First-principles data

Formula  Case  Functional  Remark  Result
bare Si(100) p(2x2) slab with tilted dimers  one impact of a neutral 12 eV H atom, θ = 0° from the surface normal, impact parameter b = 1.79 Å (Si, top layer) and 0.84 Å (Si, depth 1.4 Å), T_slab = 0 K, depth = 0 at the topmost host atom, negative above  r²SCAN molecular dynamics  one trajectory, not a mean  total kinetic energy of the slab atoms after 85.3 fs 0.29 eV
bare Ru(0001)  one impact of a neutral 25 eV Ar atom, incident along the normal, aimed at a point 0.1 Å from the highest Ru atom, on a line that passes 0.10 Å from Ru at the top and 1.48 Å from Ru 2.0 Å below the top, slab at 0 K, depths below the host's highest atom, negative above it  r²SCAN molecular dynamics  one trajectory, not a mean  total kinetic energy of the slab atoms after 583.9 fs 4.28 eV
β-Si3N4(0001) with Si–H and NH densities of 6.0 and 6.0 nm⁻²  one impact of a neutral 25 eV Ar atom, projectile launched perpendicular to the surface, aimed to miss hydrogen at height 0.6 Å by 0.10 Å and nitrogen at depth 0.2 Å by 0.53 Å, 0 K substrate, negative depths lie above the highest host atom  r²SCAN molecular dynamics  one trajectory, not a mean  total kinetic energy of the slab atoms after 1.2 fs 0.00 eV; total kinetic energy of the slab atoms after 7.1 fs 0.00 eV; total kinetic energy of the slab atoms after 13 fs 0.04 eV; total kinetic energy of the slab atoms after 19.8 fs 1.96 eV; total kinetic energy of the slab atoms after 26.2 fs 4.86 eV; total kinetic energy of the slab atoms after 28.6 fs 6.65 eV
fluorinated monoclinic HfO2(-111), with 18.3 F per nm²  one impact of a neutral 75 eV Ar atom, incident along the normal, aimed at a point 0.1 Å from the highest Hf atom, on a line that passes 0.54 Å from F 1.8 Å above the top and 0.10 Å from Hf at the top, slab at 0 K, depths below the host's highest atom, negative above it  r²SCAN molecular dynamics  one trajectory, not a mean  total kinetic energy of the slab atoms after 0.7 fs 0.00 eV; total kinetic energy of the slab atoms after 4.1 fs 0.00 eV; total kinetic energy of the slab atoms after 7.5 fs 0.03 eV; total kinetic energy of the slab atoms after 11.1 fs 1.52 eV; total kinetic energy of the slab atoms after 13.5 fs 7.60 eV; total kinetic energy of the slab atoms after 15.3 fs 16.11 eV
GaN(0001) with three Cl for every four top Ga atoms  one impact of a neutral 25 eV Xe atom, projectile launched perpendicular to the surface, aimed to miss chlorine at height 1.8 Å by 1.42 Å and gallium at depth 0.1 Å by 0.16 Å, 0 K substrate, negative depths lie above the highest host atom  r²SCAN molecular dynamics  one trajectory, not a mean  total kinetic energy of the slab atoms after 482.7 fs 6.90 eV
1L-WS2  one impact of a neutral 15 eV Ar atom, at normal incidence, aiming point 0.1 Å from the highest-lying W atom, impact line 1.77 Å from a top S and 1.80 Å from another top S, slab temperature 0 K, depths taken below the host's highest atom, negative above it  r²SCAN molecular dynamics  one trajectory, not a mean  total kinetic energy of the slab atoms after 74.4 fs 3.50 eV; total kinetic energy of the slab atoms after 90.5 fs 2.53 eV; total kinetic energy of the slab atoms after 103.9 fs 4.90 eV; total kinetic energy of the slab atoms after 116.7 fs 7.23 eV; total kinetic energy of the slab atoms after 160.5 fs 5.41 eV; total kinetic energy of the slab atoms after 499.6 fs 2.96 eV